We ran DFT (r2SCAN) on Co₂Ni₃Cu₂Al₇ intermetallic (No. 38) and found that its E_form is -0.53 eV atom⁻¹.
When FePt₂Ni₄ intermetallic (No. 12) is calculated with hybrid DFT (HSE06), the computed bandgap is 0.00 eV.
We ran DFT (r2SCAN) on Ti₄Ag₃Au₅ intermetallic (No. 107) (ordered I4mm structure with 60% unlike-atom pairs) and found that its E_form is -0.23 eV atom⁻¹.
We ran SevenNet-l3i5 (machine-learned potential) on the iron gold germanide Fe₂Au₃Ge (No. 194) (remark: doubtful: it relaxed to a cell whose proportions differ from the given one's by over 8%) and found that its frequency of the lowest Γ-point optical mode (negative values denote imaginary frequencies) is -48.26 cm^-1.
We ran MACE-MPA-0 (machine-learned potential) on La₂CoRu₂Ni intermetallic (No. 12) and found that its E_form is -0.19 eV atom⁻¹.
When MgLa₂CoAu intermetallic (No. 123) is calculated with mBEEF, the V/N is 25.4 Å³ per atom.
When Ca₂In intermetallic (No. 36) is calculated with DFT-PBEsol, the relative energy vs. the P6̄2m polymorph is 98.71 meV per atom.
We ran DFT-PBEsol on Mn₄Pd₄Ni intermetallic (No. 139) and found that its magnetization M is 1.80 μB/atom.
When ordered Mg₀.₅Cd₀.₅Co (No. 123) is calculated with PBEsol+SOC (remark: not the ground state), the magnetization M is 0.59 μB/atom.
We ran PET-OMAD-S (machine-learned potential) on mu-Nb₇Ni₆ (+2% axial strain in the [11̄00] direction) and found that its E(ε) − E(0) is 3.086 meV per atom and its axial stress under uniaxial loading (tensile positive) is 3.537 GPa.
When PtCu₃ intermetallic (No. 25) is calculated with WC, the R(589 nm) is 63.04 %, the RI at 589 nm is 2.463, the extinction coefficient k at 589 nm is 3.829, the RI at 193 nm is 1.380 and the extinction coefficient k at 193 nm is 1.644.
We ran DFT (r2SCAN) on Ru₂Pt₇ intermetallic (No. 162) and found that its electronic density of states near the Fermi level (within about 0.2 eV) is 1.425 states/eV per atom, its shear modulus (VRH average) is 95.66 GPa, its Young's modulus (Voigt–Reuss–Hill average) is 258.1 GPa, its second-order elastic constant C11 is 413.2 GPa, its second-order elastic constant C12 is 238.1 GPa and its second-order elastic constant C13 is 202.9 GPa.